compound  symmetry  system  functional  remark  result  measured
Ba2CN2O  R-3m, No. 166  -  MACE-MPA-0 (machine-learned potential)  -  ΔHf -1.46 eV/atom  -
RuAu3  Cmmm  -  DFT-HSE06  -  vt (polycrystal) 1.874 km/s; Debye temperature (elastic) 246.8 K  -
GaAg2CaGe  I4mm, No. 107  using the SrAg2GaGe cell parameters  DFT-PBEsol  -  lowest Γ-point phonon frequency excluding acoustic modes (imaginary reported as negative) 42.18 1/cm  -
TiMoP  Pmmn  -  MS-B86bl  doubtful: it includes the strain energy of another functional's geometry  ΔHf -0.72 eV/atom  -
CdAlAsSe  R3m  on the lattice of ZnAlAsSe  DFT-PBEsol  -  lowest Γ-point phonon frequency excluding acoustic modes (imaginary reported as negative) 26.03 1/cm  -
InAuBaGe2  I-4m2, No. 119  -  DFT-r2SCAN  -  N(E) within ~0.2 eV of EF 0.232 states/eV per atom; direction-averaged ωp 3.567 eV; in-plane Drude plasma frequency 3.751 eV; Drude plasma energy ħω_p along the c axis 3.167 eV; ρ0λ averaged over transport directions 32.11 10⁻¹⁶ Ω m²; basal-plane resistivity scaling figure of merit (ρ0λ) 29.43 10⁻¹⁶ Ω m²  -
CdMgSi2As4  I-4, No. 82  -  DFT-PBEsol  -  bulk modulus K 65 GPa  -
Zr3HfCl8  R3m, No. 160  -  BEEF-vdW  -  calculated energy band gap 0.85 eV  -
W3Ta2Zr  P4/mmm, No. 123  -  DFT-HSE06  -  calculated energy band gap 0.00 eV  -
Li2MgSiSe4  I-42m, No. 121  -  SCAN  -  atomic volume 23.2 A^3/atom  -
MoCoRh5Ga  Pmmm  -  DFT (LDA)  -  atomic volume 13.0 A^3/atom  -
GeSi5  Imm2, No. 44  pressure: 4 GPa  PBEsol+SOC  -  calculated energy band gap 0.34 eV  -
InZn2Hf3  P4/mmm, No. 123  -  PET-OMat-S (machine-learned potential)  -  ΔHf -0.17 eV/atom  -
Al4BAs3Sb2  Cm, No. 8  -  DFT-r2SCAN  -  effective mass of electrons 0.29 m₀  -
SrZnSi  P63/mmc  -  rev-vdW-DF2  -  ΔHf -0.46 eV/atom  -
Pt2LaSrGe6  Amm2, No. 38  -  PBEsol+U  -  N(E) within ~0.2 eV of EF 0.321 states/eV per atom  -
AuPt2Y2Ca  I4mm, No. 107  -  PET-MAD-S 1.6 (machine-learned potential)  -  vt (polycrystal) 1.785 km/s; Debye temperature (elastic) 212.0 K  -
NiIr2La2  Immm, No. 71  +3% biaxial strain parallel to (001)  PET-OMat-S (machine-learned potential)  -  lowest Γ-point phonon frequency excluding acoustic modes (imaginary reported as negative) 63.73 1/cm  -
Al3BP4  Pmm2, No. 25  -  HISS+SOC  -  calculated energy band gap 1.99 eV  -
Mn2As2O7  C2/m  -  DFT-r2SCAN  not the ground state  ΔHf -1.65 eV/atom  -
Cu2CdGeSeTe3  Cm  -1.5% biaxial strain in the (001) plane  DFT-PBEsol  -  lowest Γ-point phonon frequency excluding acoustic modes (imaginary reported as negative) 41.28 1/cm  -
Zn2Sn2Se3Te  Cm, No. 8  -  DFT-r2SCAN  -  lowest Γ-point phonon frequency excluding acoustic modes (imaginary reported as negative) 37.45 1/cm  -
Ge2Sn2S3Se  R3m, No. 160  +1.12% [1-100]/[0001] shear strain  DFT-r2SCAN  doubtful: it relaxed to a cell whose proportions differ from the given one's by over 8%  strain energy 0.234 meV atom⁻¹; tangential stress 0.287 GPa  -
Mn2V  I4/mmm, No. 139  -  HISS  -  N(E) within ~0.2 eV of EF 0.519 states/eV per atom; avg. Fermi velocity vF 4.535 10⁵ m/s; modulus of rigidity (Hill average) 178.4 GPa; E_Hill 435.3 GPa; elastic constant C11 555.8 GPa; elastic constant C12 112.2 GPa  -
Ta5V  P4/mmm  +1.5% uniaxial strain along [110]  DFT-PBEsol  without LO-TO splitting  top zone-centre optical mode 209 1/cm  -
CoB  Cmcm, No. 63  +2.25% [010]/[100] shear strain  DFT-HSE06  -  calculated energy band gap 0.00 eV  unstrained CoB (Pnma): band gap = 0 eV (a metal, no gap)
SnSrK2S4  I-42m, No. 121  -1.5% biaxial strain parallel to (001)  DFT-r2SCAN  -  strain energy 2.054 meV atom⁻¹; direction-averaged in-plane stress σip (positive for tension) -0.841 GPa  -
tetragonal GaAgS2  -  -  DFT (LDA)  -  calculated lowest direct bandgap 0.943 eV  band gap = 2.67 eV
TiV2SiC4  P3m1, No. 156  +1.5% axial strain in the [0001] direction  MACE-MPA-0 (machine-learned potential)  without LO-TO splitting  top zone-centre optical mode 576 1/cm  -
HgZnTe2  I-42d  at 1.5 GPa  DFT-HSE06  without LO-TO splitting  top zone-centre optical mode 187 1/cm  -
Cu5Ta  P-62m, No. 189  -  DFT-PBEsol  -  elastic constant C33 300.5 GPa; elastic constant C44 41.00 GPa; direction-averaged ωp 4.313 eV; in-plane Drude plasma frequency 4.588 eV; Drude plasma energy ħω_p along the c axis 3.702 eV; ρ0λ averaged over transport directions 13.20 10⁻¹⁶ Ω m²  -
In4P2AsSb  P-4m2, No. 115  -  DFT-r2SCAN  -  unit-cell edge length a 4.328 Å; cell parameter along the c axis 12.22 Å; theoretical density 5.207 g cm⁻³; mean NN distance 2.621 Å  -